Task: estimate the r²SCAN result for germanium incorporated on the indium sublattice (Ge_In) in InAlP2 in #115 (remark: this charge state isn't settled).
Answer: nearest-neighbour Ge–P distance, charge state 0 2.50 Å and distance of the Ge atom from the lattice site, charge 0 0.01 Å

Q: What does DD-RSH-CAM give for germanium incorporated on the indium sublattice (Ge_In) in InAl3P4 in #215 (an ordered alloy)?
A: The nearest-neighbour Ge–P distance, charge state +1 is 2.36 Å, the distance of the Ge atom from the lattice site, charge +1 is 0.02 Å, the nearest-neighbour Ge–P distance, charge state 0 is 2.41 Å and the distance of the Ge atom from the lattice site, charge 0 is 0.02 Å.